B2GP-PLYP-D3(BJ)//ωB97X-D3(BJ) run on process e⁻ + Ti(SiCl3)Cl3 → TiCl3⁻ + SiCl3 (DEA, gas phase) (remark: not checked against measurements) finished: thermochemical threshold energy at 0 K = 0.00 eV
ωB97M-V//ωB97X-D3(BJ) run on the gas-phase dissociative ionization e⁻ + Mn(MeCp)(CO) → Mn(MeCp) + CO⁺ + 2 e⁻ (remark: not checked against measurements) finished: thermochemical threshold energy at 0 K = 14.89 eV
B2GP-PLYP-D3(BJ)//ωB97X-D3(BJ) run on gas-phase DEA channel Sn(allyl) + e⁻ → allyl⁻ + Sn (remark: not checked against measurements; an atom's spin-orbit lowering may be too small) finished: thermochemical threshold energy at 0 K = 1.64 eV
B2GP-PLYP-D3(BJ)//ωB97X-D3(BJ) run on the gas-phase ion-pair formation e⁻ + Ta(NtBu)Br2 → Ta(NtBu)Br⁺ + Br⁻ + e⁻ (remark: not checked against measurements) finished: thermochemical threshold energy at 0 K = 8.21 eV
CCSD(T)//ωB97X-D3(BJ) run on gas-phase dissociative ionization e⁻ + Ni(PMe3) → Ni + PMe3⁺ + 2 e⁻ (remark: not checked against measurements; some of this molecule's thresholds have a large triples correction; a ground state's spin is unsure) finished: thermochemical threshold energy at 0 K = 9.63 eV
B2GP-PLYP-D3(BJ)//ωB97X-D3(BJ) run on the gas-phase dissociative ionization e⁻ + OsS → Os⁺ + S + 2 e⁻ (remark: not checked against measurements; includes a large, rough spin-orbit shift) finished: thermochemical threshold energy at 0 K = 12.51 eV
r2SCAN-D4//ωB97X-D3(BJ) run on gas-phase dissociative ionization e⁻ + MoCp(OMe) → Mo(OMe) + Cp⁺ + 2 e⁻ (remark: not checked against measurements) finished: thermochemical threshold energy at 0 K = 12.07 eV
CCSD(T)//ωB97X-D3(BJ) run on the gas-phase dissociative electron attachment e⁻ + Ca(OH)2 → Ca(OH)⁻ + OH (remark: not checked against measurements) finished: thermochemical threshold energy at 0 K = 3.86 eV
PBE0-D3(BJ)//ωB97X-D3(BJ) run on I⁻ + AlFI⁺ ion-pair channel of gas-phase AlFI2 under electron impact (remark: not checked against measurements) finished: thermochemical threshold energy at 0 K = 8.24 eV
ωB97M-V//ωB97X-D3(BJ) run on the gas-phase dissociative ionization e⁻ + As(CF3)3 → As(CF3)2⁺ (rearranged) + CF3 + 2 e⁻ (remark: not checked against measurements) finished: thermochemical threshold energy at 0 K = 11.61 eV
B2GP-PLYP-D3(BJ)//ωB97X-D3(BJ) run on ionizing electron–Mo(CO)(NO) collision producing Mo(CO) + NO⁺ + 2e in the gas phase (remark: not checked against measurements; a ground state's spin is unsure; spin-contaminated) finished: thermochemical threshold energy at 0 K = 12.18 eV
ωB97M-V//ωB97X-D3(BJ) run on gas-phase ion-pair formation e⁻ + AlMe(nBu) → AlMe⁺ + nBu⁻ + e⁻ (remark: not checked against measurements) finished: thermochemical threshold energy at 0 K = 9.32 eV
ωB97M-V//ωB97X-D3(BJ) run on the gas-phase dissociative ionization e⁻ + RuClBr2 → RuClBr + Br⁺ + 2 e⁻ (remark: not checked against measurements) finished: thermochemical threshold energy at 0 K = 13.46 eV
PBE0-D3(BJ)//ωB97X-D3(BJ) run on the gas-phase dissociative electron attachment e⁻ + MoO2Et → MoO2 + C2H5⁻ (remark: not checked against measurements) finished: thermochemical threshold energy at 0 K = 3.46 eV
CCSD(T)//ωB97X-D3(BJ) run on gas-phase dissociative ionization e⁻ + GaMe2(OH) → GaMe2⁺ + OH + 2 e⁻ (remark: not checked against measurements) finished: thermochemical threshold energy at 0 K = 10.72 eV
PBE0-D3(BJ)//ωB97X-D3(BJ) run on the gas-phase dissociative ionization e⁻ + NbF4(NCO) → NbF4 + NCO⁺ + 2 e⁻ (remark: not checked against measurements) finished: thermochemical threshold energy at 0 K = 15.55 eV